DFT results

PET-MAD-S 1.6 (machine-learned potential) predicts that TaNbW2 (C2/m) (C2/m order with 67% unlike pairs) has a polycrystalline shear modulus in the Voigt-Reuss-Hill approximation of 70.37 GPa, a Young's modulus (Voigt–Reuss–Hill average) of 186.8 GPa, a maximum phonon frequency at Γ (simulation cell) of 209.8 1/cm and a configurational energy (P2/m ordering taken as zero) of 4.054 meV/atom.

PET-OMAD-S (machine-learned potential) predicts that TaNbCN (P31m) has a polycrystalline shear modulus in the Voigt-Reuss-Hill approximation of 162.2 GPa, a Young's modulus (Voigt–Reuss–Hill average) of 409.3 GPa, a C11 of 479.0 GPa, a C12 of 165.6 GPa, a C13 of 161.4 GPa and a C33 of 664.1 GPa.

SevenNet-0 (machine-learned potential) predicts that NiRu2 (P-3m1) has a polycrystalline shear modulus in the Voigt-Reuss-Hill approximation of 35.27 GPa, a Young's modulus (Voigt–Reuss–Hill average) of 101.7 GPa, a C11 of 436.0 GPa, a C12 of 372.3 GPa, a C13 of 179.4 GPa and a C33 of 364.2 GPa.

PET-MAD-S 1.6 (machine-learned potential) predicts that In2AlP3 (I-4m2, #119) has a polycrystalline shear modulus in the Voigt-Reuss-Hill approximation of 35.79 GPa, a Young's modulus (Voigt–Reuss–Hill average) of 91.60 GPa, a C11 of 123.8 GPa, a C12 of 30.34 GPa, a C13 of 53.64 GPa and a C33 of 100.2 GPa.

PET-OMAD-S (machine-learned potential) predicts that ordered Sn0.25Ge0.75S (C2/m, #12) has a polycrystalline shear modulus in the Voigt-Reuss-Hill approximation of 30.02 GPa, a Young's modulus (Voigt–Reuss–Hill average) of 77.27 GPa, a ν (Hill average) of 0.287, a longitudinal acoustic velocity (polycrystalline average) of 4.585 km/s, a polycrystalline transverse sound velocity of 2.507 km/s and a Debye temperature ΘD from the average sound velocity of 305.6 K.

Experiment gives CsF (NaCl structure, Fm-3m) a shear modulus of 9.61 GPa (polycrystal, 298 K, Voigt-Reuss-Hill average of single-crystal constants, from single-crystal elastic constants), a Young's modulus of 25.41 GPa (polycrystal, 298 K, Voigt-Reuss-Hill average of single-crystal constants, from single-crystal elastic constants) and a Poisson's ratio of 0.323 (polycrystal, 298 K, Voigt-Reuss-Hill average of single-crystal constants, from single-crystal elastic constants). PET-OMat-S+D3(BJ) (machine-learned potential) gives CsCl-type cesium fluoride a polycrystalline shear modulus in the Voigt-Reuss-Hill approximation of 9.39 GPa, a Young's modulus (Voigt–Reuss–Hill average) of 25.31 GPa, an energy relative to the rock-salt phase of 86.90 meV/atom and a ν (Hill average) of 0.347.

When AlAs (F-43m) is measured, the shear modulus is 42.4 GPa, the Young's modulus is 116 GPa, the Poisson's ratio is 0.27 and the longitudinal speed of sound is 5.7 km/s (approximate, derived from GaAs/AlAs superlattice line frequencies with elastic model, along growth axis, Raman folded acoustic phonons). GFN1-xTB (tight binding) predicts that NiAs-type aluminum arsenide (remark: doubtful: it relaxed to a cell whose proportions differ from the given one's by over 8%) has a polycrystalline shear modulus in the Voigt-Reuss-Hill approximation of 26.08 GPa, a Young's modulus (Voigt–Reuss–Hill average) of 70.97 GPa, an energy relative to the Pa-3 phase of -59.52 meV/atom, a ν (Hill average) of 0.361, a longitudinal acoustic velocity (polycrystalline average) of 4.868 km/s and a polycrystalline transverse sound velocity of 2.272 km/s.

MACE-MPA-0 (machine-learned potential) gives cubic perovskite BaRuO3 (Pm-3m) (at 4 GPa) a polycrystalline shear modulus in the Voigt-Reuss-Hill approximation of 66.86 GPa, a Young's modulus (Voigt–Reuss–Hill average) of 178.6 GPa, a C11 of 250.7 GPa, a C12 of 145.9 GPa, a C44 of 78.72 GPa and a ν (Hill average) of 0.335.

PET-OMat-S (machine-learned potential) gives Pd2In2Bi (P3m1, #156) a polycrystalline shear modulus in the Voigt-Reuss-Hill approximation of 19.17 GPa, a Young's modulus (Voigt–Reuss–Hill average) of 53.08 GPa, a C11 of 103.1 GPa, a C12 of 66.28 GPa, a C13 of 64.45 GPa and a C33 of 93.08 GPa.

PET-OMAD-S (machine-learned potential) gives CsCdIBr2 (P4/mmm) a polycrystalline shear modulus in the Voigt-Reuss-Hill approximation of 13.45 GPa, a Young's modulus (Voigt–Reuss–Hill average) of 34.65 GPa, a C11 of 50.47 GPa, a C12 of 16.58 GPa, a C13 of 15.37 GPa and a C33 of 49.69 GPa.

PET-OMat-S (machine-learned potential) predicts that ZrNbH4 (R-3m) has a polycrystalline shear modulus in the Voigt-Reuss-Hill approximation of 39.46 GPa, a Young's modulus (Voigt–Reuss–Hill average) of 108.6 GPa, a C11 of 211.8 GPa, a C12 of 108.9 GPa, a C13 of 114.5 GPa and a C33 of 213.5 GPa.

DFT-LDA predicts that Na2Ca3Te4 (P-43m) has a polycrystalline shear modulus in the Voigt-Reuss-Hill approximation of 5.19 GPa, a Young's modulus (Voigt–Reuss–Hill average) of 14.42 GPa, a C11 of 29.46 GPa, a C12 of 17.68 GPa and a C44 of 4.77 GPa.